Computed values

With DD-PBE0 on HSE06 geometries, we obtain for a vacancy of Si next to interstitial H in 3C-SiC [F-43m] (3C polytype, charge -1, spin 1, about C3v symmetry) a net spin magnetization summed over all C sites of 1.87 electrons, a net spin magnetization summed over all H sites of 0.04 electrons and a net spin magnetization summed over all Si sites of 0.10 electrons. Calculations on C on O's site in monoclinic HfO2 [P21/c] (charge +1, spin 1/2, on the O site with 3 Hf at a mean 2.08 Å, about C1 symmetry) with r2SCAN on HSE06 geometries yield a net spin magnetization summed over all C sites of 0.72 electrons, a net spin magnetization summed over all Hf sites of 0.06 electrons and a net spin magnetization summed over all O sites of 0.22 electrons. With DD-PBE0 on HSE06 geometries, we obtain for a complex of a substitutional carbon impurity at the nitrogen site and a vacancy on the nitrogen sublattice in sinoite (disilicon dinitride oxide) (spin-1/2 center with charge -1 and roughly C1 symmetry) a net spin magnetization summed over all C sites of 0.00 electrons, a net spin magnetization summed over all N sites of 0.19 electrons, a net spin magnetization summed over all O sites of 0.07 electrons and a net spin magnetization summed over all Si sites of 0.74 electrons. With PBEsol on HSE06 geometries, we obtain for a complex of a substitutional carbon impurity at the silicon site and a substitutional nitrogen impurity at the oxygen site in α-quartz silicon dioxide [P3₂21] (spin-1/2 center with charge 0 and roughly C1 symmetry) a net spin magnetization summed over all C sites of -0.01 electrons, a net spin magnetization summed over all N sites of 0.79 electrons, a net spin magnetization summed over all O sites of 0.20 electrons and a net spin magnetization summed over all Si sites of 0.01 electrons. Calculations on fluorine on a lattice site in diamond (carbon) (charge q = -1, electron spin 1, symmetry ≈ C_3v) with DD-PBE0 on HSE06 geometries yield a net spin magnetization summed over all C sites of 1.87 electrons and a net spin magnetization summed over all F sites of 0.13 electrons. With DD-PBE0 on HSE06 geometries, we obtain for a complex of carbon on a lattice site and a chromium interstitial defect in diamond cubic silicon [Fd3̄m] (charge state 0, S = 2, approximately Cs symmetry) a net spin magnetization summed over all C sites of -0.03 electrons, a net spin magnetization summed over all Cr sites of 3.41 electrons and a net spin magnetization summed over all Si sites of 0.62 electrons. With DD-PBE0 on HSE06 geometries, we obtain for C on O's site next to a vacancy of O in HfZrO4 [Pc] (polar orthorhombic phase, Hf and Zr in alternate (001) planes, charge +3, spin 1/2, on the O site with 1 Hf and 2 Zr at a mean 2.11 Å and the O site with 2 Hf and 1 Zr at a mean 2.11 Å, about C1 symmetry) a net spin magnetization summed over all C sites of 0.65 electrons, a net spin magnetization summed over all Hf sites of 0.07 electrons, a net spin magnetization summed over all O sites of 0.21 electrons and a net spin magnetization summed over all Zr sites of 0.07 electrons. With PBEsol on HSE06 geometries, we obtain for a carbon interstitial defect in beta-gallia [C2/m] (q = +3, S = 1/2, approximate Cs symmetry) (remark: this charge is never the stable one) a net spin magnetization summed over all C sites of 0.48 electrons, a net spin magnetization summed over all Ga sites of 0.13 electrons and a net spin magnetization summed over all O sites of 0.40 electrons.